Computed values

Compound & Space group & Case & Functional & Remark & Result \\
\hline
a-In-Ga-Mg-O (In:Ga:Mg = 1:1:1) containing an H_i defect & - & N = 154 atoms, sample 1, E$_{F}$ − E$_{CBM}$ = 0, with respect to ½H$_{2}$ & r²SCAN & a learned potential made the glass; the activation energy is too high, to judge by measurements on In-Ga-Zn oxides; corrected for the glass's own relaxation & lowest formation energy plus long-range migration barrier (charge +1) 0.50 eV \\
reaction Ir(CH2CHCHCH2)(Cp)* + O* → Ir(CH2CHCHCH2)* + cyclo[CH(O)CHCHCHCH]* on Ir(211) precovered with 7.7 O per nm² & - & in-plane cell area 1.82 nm² & rev-vdW-DF2 & this method missed its lab check on clean surfaces' barriers; the path's real top is probably higher; the clean surface's value is doubtful; the clean surface was searched harder than the layer; only an estimate, as no saddle converged; the clean surface's cell may differ in width; it binds differently on the clean surface & energy of the transition state less that on the clean surface, both relative to the gas 4.13 eV \\
Ta$_{3}$N$_{5}$ & Cmcm & scandium at the tantalum position, Wyckoff 4c, CN = 6 (N), d$_{avg}$ = 2.08 Å & DD-RSH-CAM & - & highest stable charge 3 e \\
aqueous [Cr(SO4)(OH)(H2O)4] & - & octahedral, quartet, ligand bound by 1 sulfuryl O; ligand, in any protonation state: sulfate & ωB97M-V/SMD//B3LYP-D4 with no outer waters & - & intrinsic atomic orbital charge on Cr 1.53 e; intrinsic atomic orbital charge on the SO4 ligand -1.52 e; intrinsic atomic orbital charge on the hydroxide ligand -0.56 e; mean intrinsic atomic orbital charge per water ligand 0.14 e; intrinsic atomic orbital charge on the most positive H 0.445 e; spin population on Cr 2.90 \\
amorphous silicon nitride with excess silicon and 13 at.% incorporated H (SiN:H, simulated as Si$_{52}$N$_{56}$H$_{16}$) & - & one Ar atom, most favorable site in one cell, center to nearest glass atom 2.11 Å before insertion, shortest contact after insertion 2.38 Å for Ar–H & PBE0-D3(BJ) on r2SCAN+rVV10 geometries & not checked against measurements; the glass is a bond-switching model & solution energy (from the free gas, negative if bound) 0.26 eV \\
InGaZnO$_{4}$ (amorphous, quench rate = 3 K/ps) & - & O atom (neighbours Ga at 1.93 Å (which has 4 O), Zn at 1.93 Å (4 O), In at 2.10 Å (5 O), Zn at 2.34 Å (5 O); H at 2.04 Å; 1.78 Å from the defect) at an O vacancy with one H 3.7 Å away (charge -1; as H on metal; the missing O was bonded to 1 In, 1 Ga and 2 Zn; the metals nearest to the vacant site are Ga at 1.2 Å, Ga at 1.7 Å, Ga at 2.8 Å, Zn at 3.0 Å and In at 3.3 Å) & LAK on r2SCAN geometries & such values missed their lab check; a learned potential made the glass; it may ionize in a larger cell; metals trap two of the electrons, and in HSE06 such forms are almost never as stable as charge +1 & quadrupole coupling C_Q of ¹⁷O 3.78 MHz; field-gradient asymmetry η 0.65 \\
Si-Si bond cleavage in SiH$_{2}$(NH$_{2}$)-SiH$_{3}$ by HF$_{2}$⁻ in aqueous solution (Si-rich SiN_x cluster model) & - & plus 3 explicit H2O, etchant conc. 1 M, proceeding associatively & ωB97M-V/C-PCM//B3LYP-D4 & this method missed its lab check & Gibbs energy barrier at 25 °C (largest rise from the reactants or any minimum reached first) 54.1 kJ/mol; log10 of the Eyring rate per bond in s⁻¹ (25 °C, 1 mol/L of etchant) 3.3 \\
bilayer of a-HfO$_{2}$ on top of a-In$_{2}$O$_{3}$ & - & Hf atom (bonded to 6 O at 2.02 to 2.23 Å; 3.3 Å from the defect's centre; 0.6 Å into the amorphous HfO2 from the interface) at an O vacancy with added N (charge +5; 1.6 Å into the amorphous In2O3 from the interface) in a stack & r2SCAN ΔSCF on HSE06 geometries & atoms' shifts narrowly missed their lab check; one small model of the interface; includes a wider rearrangement of the stack; atoms move off their sites; the frozen core made Hf's shifts 21% too large in test molecules & core-level Hf 4f binding-energy shift (relative to the mean line inside the amorphous HfO2 without the defect) 0.52 eV \\